First-principles data

* gaseous MnCp(CO)(NCMe)⁺, sextet, cation of: (acetonitrile)(carbonyl)(cyclopentadienyl)manganese: PBE0-D3(BJ)//ωB97X-D3(BJ) (remark: a ground state's spin is unsure) quartet-state electronic energy with respect to the sextet state 0.22 eV